DFT results

[r2SCAN+rVV10 with HSE06 band edges] LiF(100) (Fm-3m)/KDyS2(10-14) (R-3m) (remark: 4f levels left out): valence band lineup (LiF measured from KDyS2) = -4.73 eV, conduction band lineup (LiF measured from KDyS2) = 3.96 eV
[r2SCAN+rVV10 with HSE06 band edges] ZnSiN2(100) (Pna2_1)/AgAlO2(11-20) (P6_3/mmc), fit 2: valence band lineup (ZnSiN2 measured from AgAlO2) = -0.323 eV, conduction band lineup (ZnSiN2 measured from AgAlO2) = 1.68 eV
[r2SCAN+rVV10 with HSE06 band edges] CuGaTe2(110) (I-42d)/CuInTe2(110) (I-42d): valence band lineup (CuGaTe2 measured from CuInTe2) = 0.0549 eV, conduction band lineup (CuGaTe2 measured from CuInTe2) = 0.423 eV
[r2SCAN+rVV10 with HSE06 band edges] MgCN2(01-12) (R-3m)/GaN(10-10) (P6_3mc): valence band lineup (MgCN2 measured from GaN) = -0.608 eV, conduction band lineup (MgCN2 measured from GaN) = 1.22 eV